Calculated properties

crystal & symmetry & method & result \\
\hline
In2Ga2P3As & Cmm2 & r2SCAN meta-GGA & volume 23.5 A^3/atom \\
Sc2SeS2 & Pm & PET-MAD-S 1.6+D3(BJ) (machine-learned potential) & Voigt–Reuss–Hill shear modulus 29.88 GPa; VRH-averaged elastic modulus E 74.65 GPa; highest Γ-point phonon frequency of the simulation cell 372.4 cm-1; mixing energy relative to Sc2Se3 and Sc2S3 in the P21/m structure 5.620 meV atom⁻¹; Hill-averaged Poisson ratio 0.249; aggregate compressional wave velocity VP 5.086 km/s \\